DFT results

According to G₀W₀@r2SCAN (with r2SCAN's spin-orbit coupling added), brownmillerite Ba2In2O5 has a theoretical excess of the least direct gap over the band gap by G0W0 with spin-orbit coupling of 0.00 eV.

According to G₀W₀@r2SCAN (with r2SCAN's spin-orbit coupling added), Zr3GeO8 (space group I-42m) has a theoretical excess of the least direct gap over the band gap by G0W0 with spin-orbit coupling of 0.20 eV.

At the G₀W₀@r2SCAN (with r2SCAN's spin-orbit coupling added) level, cubic double perovskite Ba2ScTaO6 shows a theoretical excess of the least direct gap over the band gap by G0W0 with spin-orbit coupling of 0.00 eV.

According to G₀W₀@r2SCAN (with r2SCAN's spin-orbit coupling added), Bi6WO12 (space group R-3) has a theoretical excess of the least direct gap over the band gap by G0W0 with spin-orbit coupling of 0.38 eV.

At the G₀W₀@r2SCAN (with r2SCAN's spin-orbit coupling added) level, AgZn2GaSe4 (space group I-42m) shows a theoretical excess of the least direct gap over the band gap by G0W0 with spin-orbit coupling of 0.00 eV.

At the G₀W₀@r2SCAN (with r2SCAN's spin-orbit coupling added) level, CsYZnTe3 (space group Cmcm) shows a theoretical excess of the least direct gap over the band gap by G0W0 with spin-orbit coupling of 0.01 eV.

According to G₀W₀@r2SCAN (with r2SCAN's spin-orbit coupling added), chalcopyrite AgAlS2 (space group I-42d) has a theoretical excess of the least direct gap over the band gap by G0W0 with spin-orbit coupling of 0.00 eV.